Computed values

compound  case  functional  remark  bond dissociation energy at 0 K [eV]
dissociation of IrH(PF₃)₃ into Ir(PF₃)₃ and H in the gas phase  -  B2GP-PLYP-D3(BJ)//ωB97X-D3(BJ)  not checked against measurements  3.46
bond scission in a free GeCl(NH₂)₂ molecule to form GeCl(NH₂) and NH₂  -  PBE0-D3(BJ)//ωB97X-D3(BJ)  not checked against measurements  1.47
dissociation of TaF₄(NH₂) into TaF₃(NH₂) and F in the gas phase  -  r2SCAN-D4//ωB97X-D3(BJ)  not checked against measurements  6.33
bond scission in a free GeCl₂(OH)₂ molecule to form GeCl₂(OH) and OH  -  PBE0-D3(BJ)//ωB97X-D3(BJ)  not checked against measurements  4.08
gas-phase dissociation CH3CO → CH2=C=O + H  parent molecule: acetyl radical  CCSD(T)//ωB97X-D3(BJ)  not checked against measurements  1.80
gas-phase dissociation Pd(allyl)(NH2) → Pd(NH2) + allyl  -  ωB97M-V//ωB97X-D3(BJ)  not checked against measurements; unsure, as CCSD(T) disagrees  2.50
dissociation of VCl₃(SH) into VCl₂(SH) and Cl in the gas phase  -  ωB97M-V//ωB97X-D3(BJ)  not checked against measurements; unsure, as CCSD(T) disagrees  2.99
dissociation of POF into PO and F in the gas phase  -  B2GP-PLYP-D3(BJ)//ωB97X-D3(BJ)  not checked against measurements  5.52
Mo–Br bond in gas-phase MoBr  -  r2SCAN-D4//ωB97X-D3(BJ)  not checked against measurements; includes a large, rough spin-orbit shift  3.21
gas-phase dissociation PH2(OEt) → PH2 + OEt  -  PBE0-D3(BJ)//ωB97X-D3(BJ)  not checked against measurements; a structure keeps a stray imaginary mode  3.16
the gas-phase dissociation Ru(EtCp)(CO) → Ru(CO) + EtCp  -  B2GP-PLYP-D3(BJ)//ωB97X-D3(BJ)  not checked against measurements  3.81
gas-phase dissociation As(iPr)Cl2 → As(iPr)Cl + Cl  -  CCSD(T)//ωB97X-D3(BJ)  not checked against measurements  3.31
gas-phase dissociation AsH2Et → AsHEt + H  -  PBE0-D3(BJ)//ωB97X-D3(BJ)  not checked against measurements  3.01
gas-phase dissociation GaEtCl2 → GaCl2 + C2H5  -  r2SCAN-D4//ωB97X-D3(BJ)  not checked against measurements  2.77
gas-phase dissociation Ir(allyl)(CO) → Ir(CO) + allyl  -  CCSD(T)//ωB97X-D3(BJ)  not checked against measurements  3.02
the gas-phase dissociation ScHEt2 → ScEt2 + H  -  B2GP-PLYP-D3(BJ)//ωB97X-D3(BJ)  not checked against measurements  3.19